DFT (r2SCAN) run on Co5RuGa6 in Cmmm finished: ρλ along the worst axis = 27.0 ×10⁻¹⁶ Ω m²
DFT (r2SCAN) run on orthorhombic Mn2Ni3Rh3 in Pmmm, #47 finished: ρλ along the worst axis = 36.8 ×10⁻¹⁶ Ω m²
DFT (r2SCAN) run on rhombohedral Rh10GeAs4 in R-3m, #166 finished: ρλ along the worst axis = 11.6 ×10⁻¹⁶ Ω m²
DFT (r2SCAN) run on MnFe3Si4 in R3 finished: ρλ along the worst axis = 34.2 ×10⁻¹⁶ Ω m², spin polarization P of the electric current = -16 %
DFT (r2SCAN) run on trigonal NiRh2Zn3 in P-3m1, #164 finished: ρλ along the worst axis = 13.2 ×10⁻¹⁶ Ω m²
DFT (r2SCAN) run on tetragonal Sc5PdIn4 in P4/mmm, #123 finished: ρλ along the worst axis = 21.8 ×10⁻¹⁶ Ω m², spin polarization P of the electric current = 4 %
r2SCAN+rVV10 run on tetragonal AgSnSeS in P4mm, #99 finished: ρλ along the worst axis = 456 ×10⁻¹⁶ Ω m²
DFT (r2SCAN) run on monoclinic In6GaSn2 in C2/m, #12 finished: ρλ along the worst axis = 11.8 ×10⁻¹⁶ Ω m²
DFT (r2SCAN) run on orthorhombic RuAl3 in Cmcm, #63 finished: ρλ along the worst axis = 33.1 ×10⁻¹⁶ Ω m²
DFT (r2SCAN) run on trigonal YCu8Zn3 in P3m1, #156 finished: ρλ along the worst axis = 22.0 ×10⁻¹⁶ Ω m²
DFT (r2SCAN) run on rhombohedral GdCo12B6 in R-3m, #166 finished: ρλ along the worst axis = 17.1 ×10⁻¹⁶ Ω m², spin polarization P of the electric current = 51 %
DFT (r2SCAN) run on monoclinic Ba3RhIn in Pm, #6 finished: ρλ along the worst axis = 65.5 ×10⁻¹⁶ Ω m², spin polarization P of the electric current = 11 %
DFT (r2SCAN) run on TaPd12Zn3 in P4/mmm finished: ρλ along the worst axis = 26.3 ×10⁻¹⁶ Ω m²
DFT (r2SCAN) run on rhombohedral FeCo6Pt12 in R-3, #148 finished: ρλ along the worst axis = 14.7 ×10⁻¹⁶ Ω m², spin polarization P of the electric current = 58 %
DFT (r2SCAN) run on monoclinic Fe2VTe4 in C2/m, #12 finished: ρλ along the worst axis = 334 ×10⁻¹⁶ Ω m²
DFT (r2SCAN) run on orthorhombic V4Si2C in Pbam, #55 finished: ρλ along the worst axis = 25.1 ×10⁻¹⁶ Ω m²